Calculated properties

formula, space group, system, theory, remark, result
Mo3GaB3 (molybdenum gallium boride), Imm2, -, SevenNet-0 (machine-learned potential), -, bulk modulus 218 GPa
MgLa2InN, P4/mmm, -, HSE06, -, density of states within about 0.4 eV of the Fermi level 0.247 states/eV per atom
Gd-Lu-Ni-Al compound GdLuNi4Al10, C2/m, -, PBEsol, -, mean distance from Lu to its 20 nearest neighbours 3.348 Å; mean distance from Gd to its 20 nearest neighbours 3.353 Å
6H-barium ruthenate, P63/mmc, "La substitutional on Ba (La_Ba) (site 1 of 2), 1-in-6 replacement", r2SCAN, -, density of states within about 0.4 eV of the Fermi level 0.612 states/eV per atom
Ti-Co-Al compound TiCo2Al2, -, "thin film exposing the (100) face, ca. 11 Å thick", HSE06, -, net magnetic moment 0.53 μB per atom
Nb4V2C3 (niobium vanadium carbide), P31m, -, PBEsol, -, formation energy -0.49 eV per atom
Hf-Mo-Al compound Hf6MoAl, C2/m, "neutral Al on the Hf site (Al_Hf) (12-fold site), 32 atoms per supercell, pure elements as reference", HSE06, doubtful: it includes the strain energy of another functional's geometry, formation energy -0.55 eV
Zr-Pd-Al compound ZrPd4Al3, R-3m, -, PET-OMat-S (machine-learned potential), without LO-TO splitting, highest zone-center phonon frequency 328 cm⁻¹
SnSi3 (tin silicide), Pmmn, "(100)-oriented surface, H-capped slab of thickness 12.1 Å", LDA, -, ionization potential 4.77 eV
LuCuO2 (lutetium copper oxide), R-3m, "(11-20)-oriented surface, 3.4 Å thick film", PBEsol, -, ionization potential 4.95 eV
SrCa2YSe4 (strontium calcium yttrium selenide), P2/m, "neutral Sr on the Ca site (Sr_Ca) (site 2 of 2), 32 atoms per supercell, pure elements as reference", r2SCAN, -, formation energy 0.15 eV
Ba4Ag3Cu, Pmm2, "neutral Ba vacancy (next to 7 Ag), 32-atom cell, from the pure elements", LDA, doubtful: it includes the strain energy of another functional's geometry, formation energy 2.62 eV